Q: What does hybrid DFT (HSE06) give for an O-vacancy defect with SH added, near the a-HfO₂/a-In₂O₃ heterointerface (0.6 Å from interface 1 on the amorphous In₂O₃ side) (remark: one site in one model; a lower structure may be missing; the passivant doesn't stay bonded at the defect; not checked against measurements)?
A: The binding energy (positive if bound) relative to a free SH radical (charge +2 before and after) is 0.87 eV and the binding energy (positive if bound) relative to a free SH radical (Fermi level at the CBM of amorphous In2O3) is 2.22 eV.

Q: What does hybrid DFT (HSE06) give for a complex of one oxygen vacancy and added SH near the boundary between an amorphous SiO₂ film and the underlying amorphous InGaZnO₄ (atomistic model 2) (0.5 Å from interface 1 on the amorphous InGaZnO₄ side) (remark: one site in one model; includes a wider rearrangement of the stack; the passivant doesn't stay bonded at the defect; not checked against measurements)?
A: The binding energy (positive if bound) relative to a free SH radical (charge +1 before and after) is 4.46 eV.